Within HSE06, trigonal Sn₂GeBr₆ in P3̄1m is found to have a theoretical bandgap of 2.7 eV.
W6SeS3 in Amm2 was studied in HSE06, where its theoretical bandgap equals 0.0 eV.
Within r2SCAN, orthorhombic Sc₂CuAuGa₂ in Pmc2₁ is found to have a theoretical bandgap of 0.0 eV.
Rh5CuAl4 in P4/mmm was studied in r2SCAN, where its theoretical bandgap equals 0.0 eV.